Compound, Method, Remark, "Relative energy of substitutional S, referenced to the most stable S state there [eV]", "Relative energy of the substitutional S–vacancy pair on Cu sites, referenced to the most stable S state there [eV]", Energy difference between the S interstitial or interstitialcy and the most stable state of S there [eV]
S diffusion along the Σ27 (115)[1-10] symmetric tilt grain boundary in fcc Cu, r2SCAN meta-GGA, this method missed its lab check, 0.00, 0.43, 0.39